Simulation summary

Task: estimate the r2SCAN result for cubic calcia (Fm-3m, no. 225) (tensile loading in the [111] direction, uniaxial stress state).
Answer: Ca-O bond length (most elongated bond of this type) under a tensile strain of 0% 2.396 Å, Ca-O bond length (most elongated bond of this type) under a tensile strain of 1% 2.400 Å, Ca-O bond length (most elongated bond of this type) under a tensile strain of 2.5% 2.408 Å, Ca-O bond length (most elongated bond of this type) under a tensile strain of 5% 2.422 Å, Ca-O bond length (most elongated bond of this type) under a tensile strain of 7.5% 2.437 Å and Ca-O bond length (most elongated bond of this type) under a tensile strain of 10% 2.454 Å